Calculated properties

We ran rev-vdW-DF2 on a 2D form of germanium monophosphide [No. 164] (2 monolayers) and found that its electron affinity (EA) is 4.77 eV. When a slab cut parallel to the (110) plane of copper gallium ditelluride (roughly 8 Å in thickness, outermost Te sites occupied by Se) is calculated with SCAN, the electron affinity (EA) is 3.98 eV. We ran HSEsol on Br replacing Cl (Br$_\text{Cl}$) in a sheet of LiO$_{2}$Cl (1 out of 8) (remark: doubtful) and found that its electron affinity (EA) is 1.39 eV. We ran hybrid DFT (HSE06) on the (100) surface of Zn2CdTe3 [Cmc21] (13.1 Å film) and found that its electron affinity (EA) is 3.36 eV. When the (100) surface of Cd2Hg2ZnTe5 [I-4m2] (4.5 Å film) is calculated with DFT (r2SCAN), the electron affinity (EA) is 3.54 eV. We ran DFT (r2SCAN) on the (001) face of barium hexafluorostannate [No. 225] (13.6 Å slab) and found that its electron affinity (EA) is 3.01 eV. When a sheet of Ge2SSe [P21/c] (2 layers) is calculated with r²SCAN+rVV10, the electron affinity (EA) is 3.53 eV. When the (100) face of Ba$_{2}$HgSbBi [No. 36] (9.8 Å slab) is calculated with WC, the electron affinity (EA) is 2.99 eV. We ran DFT (r2SCAN) on the (101) face of rubidium hexachlorotellurate(IV) [No. 87] (11.8 Å slab) and found that its electron affinity (EA) is 3.42 eV. When the (100) surface of ZnInNO [Pca21] (8.8 Å film) is calculated with r²SCAN+D3(BJ)-ATM, the electron affinity (EA) is 4.76 eV. We ran hybrid DFT (HSE06) on the (110) surface of CsRbBr2F2 [I4mm] (11.8 Å film) and found that its electron affinity (EA) is 2.67 eV. When the (100) surface of Rb2HOBr [P21/m] (13.1 Å film) is calculated with hybrid DFT (HSE06), the electron affinity (EA) is 0.80 eV. When a slab cut parallel to the (001) plane of BiF$_{2}$Cl (thickness ≈ 14 Å, indices referred to the ordered cell) is calculated with MS-B86bl, the electron affinity (EA) is 4.30 eV. We ran HSEsol+SOC on the (001) face of KHg$_{2}$AlS$_{4}$ [No. 23] (12.7 Å slab) and found that its electron affinity (EA) is 3.82 eV. When the (100) face of ordered In$_{0.4}$Ga$_{0.6}$P$_{0.8}$As$_{0.2}$ [No. 44] (6.0 Å slab) is calculated with DFT (PBEsol), the electron affinity (EA) is 4.88 eV. We ran DFT (PBEsol) on the (100) face of RbBaBr$_{3}$ [No. 59] (12.2 Å slab) and found that its electron affinity (EA) is 1.46 eV. We ran hybrid DFT (HSE06) on the (11$\bar{2}$0) face of ordered In$_{0.25}$Al$_{0.75}$P$_{0.5}$Sb$_{0.5}$ [No. 156] (8.3 Å slab) and found that its electron affinity (EA) is 3.64 eV. When a slab cut parallel to the (001) plane of ordered Mg$_{0.2}$Cd$_{0.8}$O (roughly 9 Å in thickness, outermost Cd sites occupied by Ca) is calculated with HSE12s, the electron affinity (EA) is 1.73 eV. We ran MS0 on As replacing P (As$_\text{P}$) in a sheet of NaAlP$_{2}$Se$_{6}$ (x_As = 25%) and found that its electron affinity (EA) is 3.89 eV. When the (010) face of BaPbHgO$_{2}$Br$_{2}$ [No. 8] (8.2 Å slab) is calculated with DFT (PBEsol), the electron affinity (EA) is 2.58 eV. When the (11$\bar{2}$0) face of RbScTe$_{2}$ [No. 166] (8.5 Å slab) is calculated with DFT (PBEsol), the electron affinity (EA) is 3.05 eV. When the (010) face of Ga$_{2}$V$_{2}$O$_{7}$ [No. 12] (12.8 Å slab) is calculated with r²SCAN+rVV10, the electron affinity (EA) is 4.93 eV. When the (010) surface of In2Al3PAs4 [Cm] (8.2 Å film) is calculated with hybrid DFT (HSE06), the electron affinity (EA) is 3.87 eV. We ran WC on the (010) face of Ga$_{3}$AlBAs$_{5}$ [No. 8] (3.9 Å slab) and found that its electron affinity (EA) is 3.80 eV. When the (101) face of silver aluminium diselenide [No. 84] (17.2 Å slab) is calculated with DFT (PBEsol), the electron affinity (EA) is 3.61 eV. When the (110) face of WTiO$_{4}$ [No. 26] (3.6 Å slab) is calculated with BLYP, the electron affinity (EA) is 4.29 eV. When a neutral Sn-on-Pt antisite (site 1 of 2) in a sheet of SnPt3S8 (36-atom cell) is calculated with hybrid DFT (HSE06), the electron affinity (EA) is 4.41 eV. We ran N12 on the (11-20) surface of CdAlSbS [R3m] (10.6 Å film) and found that its electron affinity (EA) is 3.65 eV. We ran hybrid DFT (HSE06) on the (010) face of Nb$_{3}$AsP$_{2}$ [No. 43] (7.1 Å slab) and found that its electron affinity (EA) is 4.02 eV. When a slab cut parallel to the (100) plane of ordered Hf$_{0.5}$Zr$_{0.5}$SnS$_{4}$ (roughly 12 Å in thickness, outermost S sites occupied by Se) is calculated with hybrid DFT (HSE06), the electron affinity (EA) is 5.19 eV. When the (001) face of zinc monoxide [No. 62] (5.2 Å slab) is calculated with HSEsol, the electron affinity (EA) is 3.20 eV. In experiments on ZnO (P63mc), the electron affinity is 4.2 eV. We ran WC on a sheet of WMo2Se6 and found that its electron affinity (EA) is 3.68 eV.